reaction Cu(P(CH3)3)(acac)* → Cu(CH3C(O)CHC(CH2)O)(P(CH3)3)* + H* on Al-terminated θ-CuAl2(001) precovered with 15.9 Al per nm², 1.83 nm² cell, acac: acetylacetonate by harmonic transition-state theory on optB88-vdW//rev-vdW-DF2 (remark: the same calculation in rev-vdW-DF2 missed its lab check on clean surfaces' barriers; an adsorbed state may be short-lived; the surface itself rearranges; may be too fast, as any rise to the separated fragments isn't counted) -> decadic logarithm of the forward rate coefficient in s⁻¹ at 200 °C 2.3, decadic logarithm of the forward rate coefficient in s⁻¹ at 300 °C 4.2, decadic logarithm of the forward rate coefficient in s⁻¹ at 400 °C 5.6
reaction Ir(hfac)(CO)2* + O* → Ir(hfac)(CO)* + CO2* on Ir(211), hfac: hexafluoroacetylacetonate by harmonic transition-state theory on RPBE//rev-vdW-DF2 (remark: only an estimate, as no saddle converged) -> log10 of the forward rate coefficient in s⁻¹ per surface site at 200 °C, for unit coverages of the reactants -7.1, log10 of the forward rate coefficient in s⁻¹ per surface site at 300 °C, for unit coverages of the reactants -3.5, log10 of the forward rate coefficient in s⁻¹ per surface site at 400 °C, for unit coverages of the reactants -1.1, lg(k<sub>rev</sub>/s⁻¹) at 300 °C, site-normalised, unit coverages 1.3
ALD surface step MoOCl<sub>3</sub>* + H* → MoOCl<sub>2</sub>* + HCl* on Mo(110) with 10.7 nm⁻² of preadsorbed H, simulation cell of 1.12 nm² in the surface plane by harmonic transition-state theory on r2SCAN+rVV10//rev-vdW-DF2 (remark: the same calculation in rev-vdW-DF2 missed its lab check on clean surfaces' barriers; it may split as it lands; the barrier may be too high, as the path starts above the reactants' lowest state; the path's real top is probably higher; only an estimate, as no saddle converged; may be too fast, as any rise to the separated fragments isn't counted) -> log10 of the forward rate coefficient in s⁻¹ per surface site at 200 °C, for unit coverages of the reactants -12.5, log10 of the forward rate coefficient in s⁻¹ per surface site at 300 °C, for unit coverages of the reactants -7.5, log10 of the forward rate coefficient in s⁻¹ per surface site at 400 °C, for unit coverages of the reactants -4.0
the reaction Al(CH3)2Cl* → Al(CH3)Cl* + CH3* on Al-terminated γ-TiAl(110) precovered with 6.6 I per nm², 1.37 nm² cell by harmonic transition-state theory on rev-vdW-DF2 (remark: this method missed its lab check on clean surfaces' barriers; the surface itself rearranges; the layer rearranges into a higher form than its reference, and a lower one may exist; an adsorbed state may be short-lived; the saddle has no imaginary mode on a rigid slab; may include a further rebuilding of the surface; may be too fast, as any rise to the separated fragments isn't counted) -> decadic logarithm of the forward rate coefficient in s⁻¹ at 200 °C -10.5, decadic logarithm of the forward rate coefficient in s⁻¹ at 300 °C -6.8, decadic logarithm of the forward rate coefficient in s⁻¹ at 400 °C -4.2
reaction ScCp3* → ScCp2* + (Cp)* on Al/Sc-terminated Al3Sc(111) precovered with 10.3 Sc per nm², simulation cell of 2.03 nm² in the surface plane by harmonic transition-state theory on optB88-vdW//rev-vdW-DF2 (remark: the same calculation in rev-vdW-DF2 missed its lab check on clean surfaces' barriers; an adsorbed state may be short-lived; it may split as it lands; the program warned about an electronic state; only an estimate, as no saddle converged; may be too fast, as any rise to the separated fragments isn't counted) -> decadic logarithm of the forward rate coefficient in s⁻¹ at 200 °C 8.8, decadic logarithm of the forward rate coefficient in s⁻¹ at 300 °C 9.7, decadic logarithm of the forward rate coefficient in s⁻¹ at 400 °C 10.2
reaction Ru(cymene)(tmm)* → Ru(cyclo[C(C(CH3)2)CHCHC(CH3)CHCH])(tmm)* + H* on Ru(0001) precovered with 1.9 tmm per nm², 1.59 nm² cell, cymene: p-cymene, tmm: trimethylenemethane by harmonic transition-state theory on rev-vdW-DF2 (remark: this method missed its lab check on clean surfaces' barriers; the barrier may be too high, as the path starts above the reactants' lowest state; may be too fast, as any rise to the separated fragments isn't counted) -> decadic logarithm of the forward rate coefficient in s⁻¹ at 200 °C 3.6, decadic logarithm of the forward rate coefficient in s⁻¹ at 300 °C 5.0, decadic logarithm of the forward rate coefficient in s⁻¹ at 400 °C 6.1
SiHCl<sub>3</sub>* scission to SiCl<sub>3</sub>* + H* on Si-terminated RhSi (011) (MnP structure type, axis convention b < a < c) precovered by 7.6 Cl nm⁻², simulation cell of 1.58 nm² in the surface plane by harmonic transition-state theory on RPBE//rev-vdW-DF2 (remark: the layer rearranges into a higher form than its reference, and a lower one may exist; may be too fast, as any rise to the separated fragments isn't counted; the reactant is unbound in this method, so this means little) -> decadic logarithm of the forward rate coefficient in s⁻¹ at 200 °C -16.2, decadic logarithm of the forward rate coefficient in s⁻¹ at 300 °C -11.5, decadic logarithm of the forward rate coefficient in s⁻¹ at 400 °C -8.1
the reaction SiHCl3* → SiHCl2* + Cl* on Co/Si-terminated CoSi(100) precovered with 4.3 PF3 per nm², 1.17 nm² cell by harmonic transition-state theory on r2SCAN+rVV10//rev-vdW-DF2 (remark: the same calculation in rev-vdW-DF2 missed its lab check on clean surfaces' barriers; an adsorbed state may be short-lived; the saddle has no imaginary mode on a rigid slab; an earlier saddle may be higher; the slab's lower magnetic state isn't used) -> decadic logarithm of the forward rate coefficient in s⁻¹ at 200 °C -2.1, decadic logarithm of the forward rate coefficient in s⁻¹ at 300 °C 0.2, decadic logarithm of the forward rate coefficient in s⁻¹ at 400 °C 1.8
reaction Hf(NH2)(Cp)* → HfCp(NH)* + H* on Hf/N-terminated HfN(100) by harmonic transition-state theory on r2SCAN+rVV10//rev-vdW-DF2 (remark: the same calculation in rev-vdW-DF2 missed its lab check on barriers; the barrier may be too low, as DFT didn't follow the whole path) -> decadic logarithm of the forward rate coefficient in s⁻¹ at 200 °C 6.2, decadic logarithm of the forward rate coefficient in s⁻¹ at 300 °C 7.4, decadic logarithm of the forward rate coefficient in s⁻¹ at 400 °C 8.2, lg(k<sub>rev</sub>/s⁻¹) at 300 °C, site-normalised, unit coverages 2.0
the reaction Ni(CO)4* → Ni(CO)3* + CO* on Si-terminated NiSi2(111) precovered with 5.2 I per nm², 1.15 nm² cell by harmonic transition-state theory on RPBE//rev-vdW-DF2 (remark: only an estimate, as no saddle converged; may be too fast, as any rise to the separated fragments isn't counted; the reactant is unbound in this method, so this means little) -> decadic logarithm of the forward rate coefficient in s⁻¹ at 200 °C -13.9, decadic logarithm of the forward rate coefficient in s⁻¹ at 300 °C -9.7, decadic logarithm of the forward rate coefficient in s⁻¹ at 400 °C -6.8
reaction SiH3Cl* → SiH3* + Cl* on Si-terminated IrSi(011) (axes b < a < c) precovered with 2.5 CH2CHCH2 per nm², simulation cell of 1.57 nm² in the surface plane by harmonic transition-state theory on r2SCAN+rVV10//rev-vdW-DF2 (remark: the same calculation in rev-vdW-DF2 missed its lab check on clean surfaces' barriers; the saddle has no imaginary mode on a rigid slab; the layer rearranges into a higher form than its reference, and a lower one may exist; the saddle is mainly another motion than the bond's breaking; further bonds break past the saddle) -> decadic logarithm of the forward rate coefficient in s⁻¹ at 200 °C 4.7, decadic logarithm of the forward rate coefficient in s⁻¹ at 300 °C 5.9, decadic logarithm of the forward rate coefficient in s⁻¹ at 400 °C 6.7, lg(k<sub>rev</sub>/s⁻¹) at 300 °C, site-normalised, unit coverages -6.9, base-10 logarithm of the reaction probability per incident gas molecule at 300 °C, if not blocked by the layer -6.8
the reaction TaCp2* → Ta(cyclo[CCHCHCHCH])(Cp)* + H* on N-terminated ε-TaN(10-11) by harmonic transition-state theory on r2SCAN+rVV10//rev-vdW-DF2 (remark: the same calculation in rev-vdW-DF2 missed its lab check on barriers; the barrier may be too low, as DFT didn't follow the whole path; the barrier may be far too high, as the path may not begin at the reactant's lowest pose) -> decadic logarithm of the forward rate coefficient in s⁻¹ at 200 °C 10.1, decadic logarithm of the forward rate coefficient in s⁻¹ at 300 °C 10.8, decadic logarithm of the forward rate coefficient in s⁻¹ at 400 °C 11.3